At the RPBE//rev-vdW-DF2 level, the loss of one H atom from adsorbed HCOOH to the Ir(111) surface, leaving COOH* and H* shows a forward barrier E_a,fwd, referenced to the adsorbed reactant of 0.82 eV and a saddle-point energy with respect to the gaseous reactant of 0.76 eV.

According to rev-vdW-DF2, H2(ads) → 2 H(ads) on Rh(111) covered with 3.0 PF3 nm⁻² (1.01 nm² cell) (remark: this method missed its lab check on clean surfaces' barriers; it may split as it lands) has a forward barrier E_a,fwd, referenced to the adsorbed reactant of 0.02 eV.

At the RPBE//rev-vdW-DF2 level, ring opening of adsorbed cyclo[C(CC)CCC(CH3)(O)CHCH] to CH3C(O)CHCHC(CC)CC* on Ru(10-11) shows a forward barrier E_a,fwd, referenced to the adsorbed reactant of 0.92 eV.

At the RPBE//rev-vdW-DF2 level, the reaction cyclo[CH(SiCl2)CHCHCHCH]* → cyclo[CH(SiCl)CHCHCHCH]* + Cl* on Si-terminated hexagonal MoSi2(10-11) shows a forward barrier E_a,fwd, referenced to the adsorbed reactant of 0.17 eV.

According to optB88-vdW//rev-vdW-DF2, the reaction SiO* → O* + Si* on Si-terminated CoSi2(111) (remark: the same calculation in rev-vdW-DF2 missed its lab check) has a forward barrier E_a,fwd, referenced to the adsorbed reactant of 1.09 eV and a saddle-point energy with respect to the gaseous reactant of -1.27 eV.

According to rev-vdW-DF2, the reaction Ti(N(CH3)2)2(NH)* → Ti(HN(CH3)2)(N(CH3)2)N* on N/Ti-terminated TiN(100) (remark: this method missed its lab check) has a forward barrier E_a,fwd, referenced to the adsorbed reactant of 1.80 eV.

According to r²SCAN+rVV10//rev-vdW-DF2, the reaction MoCp2Cl2* → MoCpCl2* + (Cp)* on Mo(110) (remark: the same calculation in rev-vdW-DF2 missed its lab check; the path may rise further; it probably has a faster way to split; only an estimate, as no saddle converged; further bonds break past the saddle) has a forward barrier E_a,fwd, referenced to the adsorbed reactant of 0.11 eV and a saddle-point energy with respect to the gaseous reactant of -3.50 eV.

According to r²SCAN+rVV10//rev-vdW-DF2, CH3NC(CH3)NCH2* dissociation into CH3CNCH3* and CH2N* on the Al/Sc-terminated Al3Sc(111) surface (remark: the same calculation in rev-vdW-DF2 missed its lab check) has a forward barrier E_a,fwd, referenced to the adsorbed reactant of 0.91 eV and a saddle-point energy with respect to the gaseous reactant of -2.42 eV.